DFT results

compound, space group, case, method, remark, result
PdNb2S6, C2/m, "Te substituting for S (site 2 of 3), 1 in 18", r2SCAN+D3(BJ)-ATM, -, density of states within about 0.4 eV of the Fermi level 0.143 states/eV per atom
PtPdTe3Se, P3m1, "sheet, 3 layers", LDA, doubtful, work function 5.35 eV